Calculated properties

When Mg2Ag3Ga3 [Pmmm] is calculated with r²SCAN, the permittivity at 633 nm (ε1) is -19 and the permittivity at 633 nm (ε2) is 18.